Computed values

Q: What does transition-state theory on rev-vdW-DF2//r2SCAN+rVV10 give for SiH3(NSi2H6) adsorbed on methylated amorphous SiO2 with 2.8 Si-CH3/nm² and 1.4 OH/nm² (model of SiOCH) (supercell area of 1.45 nm²) (remark: not checked against measurements; one patch of a glass that a learned potential made; the slab may have a lower form)?
A: The Arrhenius activation energy of molecular desorption (250 °C) is 0.42 eV, the log10 of the rate constant of molecular desorption in s⁻¹ (150 °C) is 11.6 and the log10 of the rate constant of molecular desorption in s⁻¹ (250 °C) is 12.6.

Q: What does transition-state theory on optB88-vdW//r2SCAN+rVV10 give for AlCl3 adsorbed on a full inhibitor layer of butanethiol (bound by BuSH → C4H9* + S* + ½ H2; 2.7 per nm²) on bare W(110) (1.48 nm² cell) (remark: not checked against measurements; the inhibitors move aside, over an unknown barrier; with estimated vibrations)?
A: The Arrhenius activation energy of molecular desorption (250 °C) is 1.71 eV, the log10 of the rate constant of molecular desorption in s⁻¹ (150 °C) is -3.6, the log10 of the rate constant of molecular desorption in s⁻¹ (250 °C) is 0.3 and the log10 of the rate constant of molecular desorption in s⁻¹ (350 °C) is 2.9.

Q: What does transition-state theory on rev-vdW-DF2//r2SCAN+rVV10 give for (dimethylamino)trimethylsilane adsorbed on clean ruthenium (0001) surface (supercell area of 1.01 nm²) (remark: this method missed its lab check on desorption)?
A: The Arrhenius activation energy of molecular desorption (250 °C) is 1.07 eV, the log10 of the rate constant of molecular desorption in s⁻¹ (150 °C) is 5.9, the log10 of the rate constant of molecular desorption in s⁻¹ (250 °C) is 8.4, the log10 of the rate constant of molecular desorption in s⁻¹ (350 °C) is 10.0 and the log10 of the rate constant of molecular desorption in s⁻¹ (450 °C) is 11.2.

Q: What does transition-state theory on r2SCAN+rVV10 give for HfI4 adsorbed on a full inhibitor layer of butanal (bound by butanal → C4H8O*; 0.9 per nm²) on a-Si3N4 surface bearing 4.3 NH2 groups and 4.3 NH groups per nm² (supercell area of 1.16 nm²) (remark: not checked against measurements; one patch of a glass that a learned potential made; the slab has a lower form; with estimated vibrations)?
A: The Arrhenius activation energy of molecular desorption (250 °C) is 1.77 eV, the log10 of the prefactor of molecular desorption in s⁻¹ (250 °C) is 19.4, the log10 of the rate constant of molecular desorption in s⁻¹ (150 °C) is -1.7, the log10 of the rate constant of molecular desorption in s⁻¹ (250 °C) is 2.3 and the log10 of the rate constant of molecular desorption in s⁻¹ (350 °C) is 5.1.